Computed values

* Sb<sub>3</sub>AsS<sub>6</sub> (P2<sub>1</sub>/m, No. 11), substitutional Bi on the S site (Bi<sub>S</sub>) (site 3 of 6), 1 of 24 replaced: r²SCAN+D3(BJ)-ATM substitution energy 1.46 eV